Simulation summary

PBEsol ΔSCF on r2SCAN+rVV10 geometries gives an N atom (in C6H19AlN3; bonded to 2 C and Al; accepting an H bond from O) of reacted Al(NMe2)3 (turned into C6H19AlN3 (with H from the slab, on O)) on Si(100)-(2×1) with one OH and one H coadsorbed on each dimer in a non-alternating arrangement along the row (θ = 0.85 nm⁻²) (remark: not checked against measurements; the surface is metastable, as it has a lower form; other products may be lower) a core-level N 1s binding-energy shift (relative to N bonded to 2 C and Al in gaseous Al(NMe2)3) of -0.71 eV. ωB97X-D3(BJ) predicts that an intermediate of the gas-phase silylation Ir(acac)(cod) + SiHCl3 → Ir(SiCl3)(cod) + Hacac (singlet, whose only reacting bonds are the old Ir-O and the new Ir-Si; Hacac: acetylacetone (enol), acac: acetylacetonate, cod: 1,5-cyclooctadiene) has a Ir-O distance (bond that the reaction breaks) of 2.06 Å, a Ir-O Mayer bond order (bond that the reaction breaks) of 0.81, a H-Si distance (bond that the reaction breaks) of 2.56 Å, a H-Si Mayer bond order (bond that the reaction breaks) of 0.07, a Ir-Si distance (bond that the reaction forms) of 2.31 Å and a Ir-Si Mayer bond order (bond that the reaction forms) of 0.91. LAK on r2SCAN geometries predicts that an O atom (bonded to 2 Ga and 1 Zn; 2.87 Å from the defect) at interstitial H (charge +1; as a hydroxyl; nearest metals Ga at 2.3 Å, Zn at 2.3 Å, Zn at 2.7 Å, Ga at 2.8 Å and In at 3.0 Å) in amorphous InGaZnO4 with a low mass density of 5.53 g cm⁻³ (remark: such values missed their lab check; a learned potential made the glass) has a quadrupole coupling C_Q of ¹⁷O of 4.98 MHz. LAK on r2SCAN geometries gives an O atom (bonded to 1 Ga and 2 Zn; 2.77 Å from the defect) at an O vacancy with one H 4.0 Å away (charge -1; as H on metal; the missing O was bonded to 1 Ga and 2 Zn; the metals nearest to the vacant site are Zn at 1.4 Å, Zn at 1.7 Å, Ga at 2.1 Å, Ga at 3.1 Å and Zn at 3.2 Å) in amorphous Ga-Zn oxide (Ga:Zn = 1:2) (remark: such values missed their lab check; a learned potential made the glass; metals trap two of the electrons, and in HSE06 such forms are almost never as stable as charge +1) a quadrupole coupling C_Q of ¹⁷O of -2.80 MHz. PBE0-D3(BJ)//ωB97X-D3(BJ) gives the splitting of a free MoF5(NiPr2) molecule into neutral MoF4(NiPr2) and F fragments (remark: not checked against measurements) a bond dissociation energy at 0 K of 3.22 eV. r2SCAN+rVV10 predicts that a Pd monomer on Cu(100) (remark: this method missed its lab check on metal adatoms) has an adsorption energy from the free atom (negative if bound) of -3.981 eV. ωB97M-V/C-PCM//B3LYP-D4 gives the aqueous cleavage of the Ge-Ge bond of Ge(GeH3)(OH)2-GeH3 (a cluster model of germanium) by F⁻ (2 further explicit waters, etchant at 1 mol/L, associative path) (remark: this method missed its lab check) a Gibbs energy of the product complex relative to the separated reactants (25 °C) of 0.5 kJ/mol. LDA predicts that rutile-phase TiO2 containing 3 Ta and 1 Li in place of Ti atoms per 16 formula units (lowest-energy config. found, stress = 0, SG Cm, ideal rutile axes, a ≤ b) (remark: the same calculation in PBEsol on the r2SCAN+rVV10 structure missed its lab check; the rutile cell can't hold a distortion that may lower it) has an optical permittivity along a of 6.76, an optical permittivity along b of 6.76 and an optical permittivity along c of 7.91. harmonic transition-state theory on RPBE//rev-vdW-DF2 predicts that the reaction TiCpCl3* → Ti(cyclo[CCHCHCHCH])Cl3* + H* on Al-terminated γ-TiAl(110) precovered with 5.8 C2H5 per nm² (slab cell with a surface area of 1.37 nm²) (remark: the surface itself rearranges; may include a further rebuilding of the surface; may be too fast, as any rise to the separated fragments isn't counted; the reactant is unbound in this method, so this means little) has a log10 of the forward rate constant in s⁻¹ (200 °C) of -33.3, a log10 of the forward rate constant in s⁻¹ (300 °C) of -25.4 and a log10 of the forward rate constant in s⁻¹ (400 °C) of -19.8. HSE06 predicts that substitutional cobalt on the magnesium site (CoMg) in rock-salt MgO (net spin moment: 3 μB for charge 0, 2 μB for charge -1) has a mass-weighted displacement ΔQ between the charge states (0/-1) of 1.14 amu^½ Å and a largest displacement of an atom between the charge states (0/-1) of 0.09 Å. rev-vdW-DF2 gives the band of the antisymmetric C-H stretch of CH3 bonded to Al (2 modes per cell) at the reacting site after the step AlMe3 → AlMe2* + Me* on Ru(0001), with a quarter layer of O in hcp hollows (2×2) (1.0 nm² cell) (remark: such values missed their lab check in r2SCAN+rVV10; the product may have lower forms) a harmonic wavenumber (intensity-weighted mean) of 3004 cm-1. HSE06 gives the carbon-chlorine pair (CO–ClO) in monoclinic ZrO2 (charge -2, spin 1/2, on the O site with 4 Zr at a mean 2.21 Å and the O site with 3 Zr at a mean 2.09 Å, about C1 symmetry, nucleus: Zr with 7 O at 2.06 to 2.28 Å, 3.11 Å from the atom with the most spin) (remark: hardly checked against measurements for such a metal; the orbital term is left out, and may be large; the isotropic part lacks core polarization) an axial ⁹¹Zr hyperfine coupling b (A∥ = a + 2b) of -7.14 MHz. PBE0-D3(BJ) on r2SCAN+rVV10 geometries predicts that the reaction Si-Si + HCl → Si-Cl + H-Si of one molecule with one Si-Si bond in amorphous SiOₓ with x = 1.5 (modelled as Si44O66) (at one 2.33 Å bond picked as typical, with the attacked Si bonded to 3 O and 1 Si, and the leaving Si to 1 O and 3 Si at angles of 104°, 108° and 114° to the bond) (remark: the glass is a bond-switching model) has a computed gap of the cell at Γ (before the molecule comes) of 4.65 eV, a computed gap of the cell at Γ (with the molecule beside it, before it reacts) of 4.63 eV, a computed gap of the cell at Γ (at the transition state) of 4.51 eV and a computed gap of the cell at Γ (in the product) of 4.68 eV. r2SCAN molecular dynamics predicts that the recoil ejection of SiH from the surface of (2×1)-reconstructed Si0.5Ge0.5(100) surface with every dimer atom capped by a single H (kick 50° from the outward normal at a random open azimuth to the group SiH as a whole, which has 3 Si-Ge bonds to the surface and whose Si lies 1.47 Å below the highest atom, 1.22 nm² cell at 0 K, one trajectory after a recoil of 8.626 eV, the departing fragment being the kicked atoms with any ligands that hung on them, less any that have broken away) has a magnetic moment within the departing fragment's atomic spheres (at 144.02 fs) of 0.00 μB. r2SCAN gives an O atom (bonded to 1 In, 1 Ga and 1 Zn at 1.86 to 2.07 Å) in non-crystalline In–Ga–Zn oxide with [In]:[Ga]:[Zn] = 4:1:1 (defect-free, melt-quenched sample 7) (remark: such values missed their lab check; a learned potential made the glass) a quadrupole coupling C_Q of ¹⁷O of 4.90 MHz and a field-gradient asymmetry η of 0.07. transition-state theory on r2SCAN+rVV10 with PBEsol's prefactor predicts that an isolated Fe adatom at the B-type step (triangular microfacet) on Pd(111) (remark: this method missed its lab check on barriers; the adatom is metastable, as it's lower once it enters or rearranges the surface; the slab's magnetism may be an artefact) has a rate per path of descending the step by a hop (25 °C) of 0.041 s⁻¹, a rate per path of descending the step by a hop (100 °C) of 25 s⁻¹, a rate per path of descending the step by a hop (250 °C) of 39000 s⁻¹ and a rate per path of descending the step by a hop (400 °C) of 2.2e+06 s⁻¹. r2SCAN+rVV10 gives the reaction Si-H + HBr → Si-Br + H2 of one molecule with one Si-H bond in a-SiCN:H with 21 at.% H (modeled as Si46N32C26H28) (at one 1.49 Å bond picked for a low transition state, with the attacked Si bonded to H at 1.49, N at 1.77, C at 2.01 and C at 2.08 Å, and the leaving H to 1 Si) (remark: this method missed its lab check on reaction energies; the glass is a bond-switching model; this glass's gap and easiest reactions may be those of defects; the molecule splits at another bond first) a free energy of reaction (each gas at 1 bar, with the by-product removed to the gas, 25 °C) of -0.71 eV, a free energy of reaction (each gas at 1 bar, with the by-product removed to the gas, 400 °C) of -0.61 eV and a free energy of reaction (each gas at 1 bar, with the by-product removed to the gas, 900 °C) of -0.51 eV. rev-vdW-DF2 on r2SCAN+rVV10 geometries gives one Kr atom in amorphous GeS2 (at one cell's bottleneck, in a ring of 12 Ge and 12 S atoms, centred 2.74 Å from the nearest atom of the undisturbed glass, closest contact Kr to S 3.21 Å) (remark: not checked against measurements; a learned potential made the glass) a barrier to permeation (highest point of the easiest path through the glass, relative to the free gas) of 0.30 eV and a barrier to diffusion (highest point of the easiest path through the glass, relative to the lowest site) of 0.62 eV. ωB97M-V/SMD//B3LYP-D4 gives the aqueous cleavage of the Ge-Ge bond of GeH2(GeH3)-GeH3 (a cluster model of germanium) by F⁻ (6 further explicit waters, etchant at 1 mol/L, direct path with no adduct) (remark: this method missed its lab check; no saddle was found, so a constrained structure stands in for it; in ωB97M-V/SMD it lies below a neighboring minimum, so is no barrier from that side) a Gibbs energy of the first transition state relative to the separated reactants (Ge-F forms and Ge-Ge breaks, 25 °C) of 126.5 kJ/mol. r2SCAN+rVV10 gives an unsupported 6-cation-layer slab model of the rutile (P42/mnm) GeO2 (101) surface (2×1 cell, on both faces each of 2 O replaced by 2 F, 46 Å² cell) (remark: not checked against measurements) a surface stress along the cell's 8.81 Å edge (positive if tensile) of 0.22 N/m, a surface stress perpendicular to the cell's 8.81 Å edge (positive if tensile) of 1.66 N/m and a magnitude of the shear surface stress along the cell's 8.81 Å edge of 0.00 N/m. r2SCAN+rVV10//rev-vdW-DF2 gives the reaction MoH2(NH3)Cp2* → MoH(NH3)Cp2* + H* on Mo/N-terminated β-Mo2N(001) (remark: the same calculation in rev-vdW-DF2 missed its lab check; an adsorbate's ring lies on the surface, and has nearly left its metal; the barrier may be far too high, as the path may not begin at the reactant's lowest pose) an activation barrier from the adsorbed reactant of 0.88 eV. ωB97M-V/SMD//B3LYP-D4 predicts that the first saddle point for oxidation of the In-P bond of In(OH)2(H2O)-PH2, a cluster model of InP, by H2O2 in water (2 further explicit waters, etchant at 1 mol/L, multistep oxidation; at this point: P-O forms, O-O breaks and H transfer) (remark: probably too high, as this functional overestimates saddles with a long O-O bond) has a In-P Wiberg bond order (bond to the leaving group) of 0.78, an intrinsic atomic orbital charge on the central In of 1.37 e and an intrinsic atomic orbital charge on the leaving P of -0.08 e. rev-vdW-DF2 predicts that the reaction SiH3CH3* → SiH2CH3* + H* on Si-terminated tetragonal MoSi2(112) precovered with 3.6 (Cp) per nm² (slab cell with a surface area of 1.65 nm²) (remark: this method missed its lab check on clean surfaces' barriers; the layer rearranges into a higher form than its reference, and a lower one may exist; the search may have missed a lower arrangement of the layer; the clean surface's cell may differ in width; it binds differently on the clean surface) has an energy of the transition state less that on the clean surface, both relative to the gas of 0.73 eV. r2SCAN+rVV10 predicts that a shorted capacitor of polar (Pca21) Hf0.5Zr0.5O2 (001) between Ta-ended TaN(111) electrodes (8 cation planes thick, ordered alloy, rock-salt TaN strained to fit the film, abrupt single-domain model, polarization counted from cubic fluorite, polarized from bottom to top, with one O moved from the film's outermost layer into the electrode at the top interface, one per 79 Å², neutral cell, planes counted from the interface that the polarization points away from) (remark: not checked against measurements; an electrode reconstructed; the defect may be spread over several sites) has a density of states at the Fermi level in cation plane 7 of 0.0087 per eV per cation.